DFT results

formula  case  method  remark  result
the aqueous cleavage of the Si-Si bond of SiH(SiH3)F-SiH3 (a cluster model of silicon) by water (helped by H3PO4)  3 further explicit waters, etchant at 1 mol/L, associative path  PBE0-D3(BJ)/SMD//B3LYP-D4  this method missed its lab check  ΔG(separated reactants → reactant complex) at 25 °C 12.2 kJ/mol; Gibbs free energy difference ΔG at 25 °C of transition state 1 (Si-O formation accompanied by H transfer) with respect to the sum of the isolated reactants 71.8 kJ/mol; Gibbs energy change from the separated reactants to the first intermediate (adduct) at 25 °C 64.6 kJ/mol; relative Gibbs energy of TS2 (Si-Si cleavage, 25 °C, separated reactants = 0) 102.6 kJ/mol; Gibbs free energy change at 25 °C from the separated reactants to the second intermediate, with the bond broken and a new group bonded to the central atom 98.5 kJ/mol; product-complex free energy at 25 °C, referenced to the free reactants -57.8 kJ/mol
the aqueous cleavage of the Si-Ge bond of SiH2-Ge on an edge of a ten-atom cage cut from silicon and capped with H, as on a (100) face, with Si elsewhere (a cluster model of SiGe) by F⁻  3 further explicit waters, etchant at 1 mol/L, associative path  PBE0-D3(BJ)/SMD//B3LYP-D4  this method missed its lab check  ΔG(separated reactants → reactant complex) at 25 °C 30.8 kJ/mol; G_rel of the 1st TS (forming Si–F bond, 25 °C, zero at separated reactants) 56.9 kJ/mol; Gibbs energy change from the separated reactants to the first intermediate (adduct) at 25 °C 44.1 kJ/mol; Gibbs free energy change at 25 °C from the separated reactants to the second intermediate, with the bond broken and a new group bonded to the central atom 51.3 kJ/mol; G(TS3) − ΣG(isolated reactants) for Si–O bond making with H transfer at 25 °C 93.9 kJ/mol; product-complex free energy at 25 °C, referenced to the free reactants 20.4 kJ/mol
Ge–Si bond oxidation reaction between GeH2(OH)-SiH3 (cluster representation of SiGe) and the aqueous H2O2/HF system  extra explicit H2O: 3, etchant: 1 M and preassociated, oxidation: multistep  ωB97M-V/SMD//B3LYP-D4  this method missed its lab check  ΔG(separated reactants → reactant complex) at 25 °C 17.1 kJ/mol; intermediate Gibbs free energy w.r.t. reactants at infinite separation (unbroken bond, 25 °C) 21.3 kJ/mol; Gibbs energy of the second transition state relative to the separated reactants (Ge-O forms, Si-O forms, Ge-Si breaks, O-O breaks and 2 H transfers, 25 °C) 78.7 kJ/mol; product-complex free energy at 25 °C, referenced to the free reactants -436.9 kJ/mol
the aqueous cleavage of the Si-N bond of SiF3-N(SiH3)2 (a cluster model of silicon nitride) by OH⁻  6 further explicit waters, etchant at 1 mol/L, associative path  ωB97M-V/SMD//B3LYP-D4  this method missed its lab check  ΔG(separated reactants → reactant complex) at 25 °C 28.7 kJ/mol; Gibbs energy change from the separated reactants to the first intermediate (adduct) at 25 °C -81.5 kJ/mol; relative free energy at 25 °C of the adduct formed as the second intermediate, with the sum of the isolated reactants set to zero -40.8 kJ/mol; TS3 Gibbs energy vs. free reactants (3 H transfers, 25 °C) -0.9 kJ/mol; relative free energy ΔG of the adduct INT3 at 25 °C with the separated reactants as reference -65.2 kJ/mol; product-complex free energy at 25 °C, referenced to the free reactants -98.1 kJ/mol
aqueous cleavage of the Si-O bond of Si(CH3)(OH)2-OSiH3 (a cluster model of a low-k organosilicate) by H2O2 (keeping its O-O bond)  associative attack at 1 molar etchant, with 3 more water molecules included explicitly  LC-ωPBE-D3(BJ)/SMD//B3LYP-D4  this method missed its lab check  ΔG(separated reactants → reactant complex) at 25 °C 22.2 kJ/mol; Gibbs energy change from the separated reactants to the first intermediate (adduct) at 25 °C 104.0 kJ/mol; relative free energy at 25 °C of the adduct formed as the second intermediate, with the sum of the isolated reactants set to zero 85.8 kJ/mol; Gibbs energy ΔG of the Si–O bond-breaking transition state TS3 at 25 °C referenced to infinitely separated reactants 89.0 kJ/mol; product-complex free energy at 25 °C, referenced to the free reactants 47.1 kJ/mol
HF-mediated Si–O bond scission in the SiO2 model cluster Si(OH)F2-OSiH3 in water  no extra explicit H2O, [etchant] = 1 M, associative mechanism  r²SCAN-D4/SMD//B3LYP-D4  this method missed its lab check  ΔG(separated reactants → reactant complex) at 25 °C 6.6 kJ/mol; Gibbs free energy difference ΔG at 25 °C of transition state 1 (Si-F formation accompanied by H transfer) with respect to the sum of the isolated reactants 85.9 kJ/mol; Gibbs energy change from the separated reactants to the first intermediate (adduct) at 25 °C -1.7 kJ/mol; G(TS2) − G(separated reactants) for H transfer at 25 °C 81.1 kJ/mol; relative free energy at 25 °C of the adduct formed as the second intermediate, with the sum of the isolated reactants set to zero 15.6 kJ/mol; product-complex free energy at 25 °C, referenced to the free reactants -5.1 kJ/mol